Simulation summary

## orthorhombic W5Nb (Cmmm)
DFT (PBE) results
D(E) averaged from about 0.2 eV below to about 0.2 eV above EF: 0.417 states/eV per atom

## trigonal Al6PAs5 (P3m1)
SevenNet-l3i5 (machine-learned potential) results
mean atomic volume: 23.0 A^3/atom